BaCuSb3 in Cmcm was studied in r2SCAN+rVV10, where its Cu NQCC (absolute value) equals 8.21 MHz and its highest-frequency Cu NQR line equals 4.15 MHz.

Within r2SCAN+rVV10, ScY<sub>3</sub>Te<sub>4</sub> in Cmmm is found to have a per-atom electron population of the occupied Y(4d) states of 2.3, a per-atom electron population of the occupied Sc(3d) states of 2.0, a Sc 3d-band center vs. E<sub>F</sub> (occupied states) of -2.56 eV, a per-atom electron population of the occupied Te(5s) states of 1.6, a Te 5s-band center vs. E<sub>F</sub> (occupied states) of -13.01 eV and a per-atom electron population of the occupied Te(5p) states of 4.5.

Ca6RuN5 in Cmcm was studied in r2SCAN, where its V/N equals 17.5 Å^3/atom.

Within r2SCAN+U, NpFe<sub>2</sub>CaO<sub>6</sub> in P1 is found to have a m<sub>e</sub>* of 25.00 m_0.